Within r2SCAN, double perovskite Ca2MgTeO6 is found to have an electron effective mass m_n* (density of states) of 0.59 m_0, an effective density of states for electrons at T = 300 K of 1.1e+19 cm^-3, an energy distance from the lowest conduction band to the next of 1.06 eV, a valence-band hole effective mass of 5.5 m_0, a m*_DOS,h of 9.0 m_0 and an effective density of states in the valence band at 300 K of 6.7e+20 cm^-3.
Within r²SCAN+rVV10, K2PbI2F2 (I4/mmm) is found to have an electron effective mass m_n* (density of states) of 1.1 m_0, an effective density of states for electrons at T = 300 K of 3.1e+19 cm^-3, an energy distance from the lowest conduction band to the next of 0.06 eV, a valence-band hole effective mass of 1.3 m_0, a m*_DOS,h of 2.4 m_0 and an effective density of states in the valence band at 300 K of 9.2e+19 cm^-3.
Within r2SCAN, AcZrSbO6 (P-31c) is found to have an electron effective mass m_n* (density of states) of 0.67 m_0, an effective density of states for electrons at T = 300 K of 1.4e+19 cm^-3, an energy distance from the lowest conduction band to the next of 0.10 eV, a valence-band hole effective mass of 4.3 m_0, a m*_DOS,h of 6.3 m_0 and an effective density of states in the valence band at 300 K of 4e+20 cm^-3.
Within r2SCAN, SrPb2Br6·5H2O (C2/c) is found to have an electron effective mass m_n* (density of states) of 2.3 m_0, an effective density of states for electrons at T = 300 K of 9e+19 cm^-3, an energy distance from the lowest conduction band to the next of 0.18 eV, a valence-band hole effective mass of 6.1 m_0, a m*_DOS,h of 8.5 m_0 and an effective density of states in the valence band at 300 K of 6.3e+20 cm^-3.